Computed values

Trimethylgallium adsorbed on a full inhibitor layer of (dimethylamino)trimethylsilane (bound by SiMe3(NMe2) + H* → SiC3H9* + C2H7N; 2.7 per nm²) on amorphous Al2O3 with 7.2 OH per nm² (1.11 nm² cell) was studied in ωB97M-V//r²SCAN+rVV10 (remark: not checked against measurements; one patch of a glass that a learned potential made; the slab has a lower form), where its molecular adsorption energy (negative if bound) equals -0.64 eV. Trichloro(propyl)silane adsorbed on bare Ru(0001) (1.01 nm² cell) was studied in optB88-vdW//r²SCAN+rVV10 (remark: not checked against measurements), where its molecular adsorption energy (negative if bound) equals -0.91 eV. Within rev-vdW-DF2//r²SCAN+rVV10, tricarbonyl(cycloheptatriene)molybdenum adsorbed on a full inhibitor layer of acetylacetone (enol) (bound by Hacac → C5H7O2* + ½ H2; 3.3 per nm²) on bare molybdenum(110) (lateral cell area: 1.54 nm²) (remark: not checked against measurements) is found to have a molecular adsorption energy (negative if bound) of -0.58 eV. Trimethylaluminium adsorbed on a full inhibitor layer of butanethiol (bound by BuSH → C4H9* + S* + ½ H2; 2.7 per nm²), less one molecule per cell, on bare tungsten(110) (lateral cell area: 1.48 nm²) was studied in rev-vdW-DF2//r²SCAN+rVV10 (remark: not checked against measurements), where its molecular adsorption energy (negative if bound) equals -1.60 eV. TaCl5 adsorbed on amorphous Si3N4 with 4.3 NH2 and 4.3 NH per nm² (1.16 nm² cell) was studied in rev-vdW-DF2//r²SCAN+rVV10 (remark: not checked against measurements; includes a surface proton's move; one patch of a glass that a learned potential made; the slab has a lower form), where its molecular adsorption energy (negative if bound) equals -1.79 eV. Within HSE06-D3(BJ)//r²SCAN+rVV10, dicarbonyl(cyclopentadienyl)(ethyl)ruthenium adsorbed on a full inhibitor layer of bis(dimethylamino)dimethylsilane (bound by SiMe2(NMe2)2 + H* → SiC4H12N* + C2H7N; 0.7 per nm²) on methylated amorphous SiO2 (a model of SiOCH), with 2.8 Si-CH3 and 1.4 OH per nm² (1.45 nm² cell) (remark: not checked against measurements; one patch of a glass that a learned potential made; the slab may have a lower form) is found to have a molecular adsorption energy (negative if bound) of -0.73 eV. RuO4 adsorbed on a full inhibitor layer of 1,2,4-triazole (bound by triazole → C2H2N3* + ½ H2; 5.6 per nm²), less one molecule per cell, on clean (100)-oriented TiN surface (lateral cell area: 1.78 nm²) was studied in rev-vdW-DF2//r²SCAN+rVV10 (remark: not checked against measurements), where its molecular adsorption energy (negative if bound) equals -4.32 eV. Within ωB97M-V//r²SCAN+rVV10, tetrakis(dimethylamido)hafnium adsorbed on a full inhibitor layer of methoxytrimethylsilane (bound by SiMe3(OMe) + H* → SiC3H9* + CH4O; 2.5 per nm²), less one molecule per cell, on amorphous HfO2 film surface with an areal OH density of 6.7/nm² (lateral cell area: 1.19 nm²) (remark: not checked against measurements; one patch of a glass that a learned potential made) is found to have a molecular adsorption energy (negative if bound) of -1.13 eV.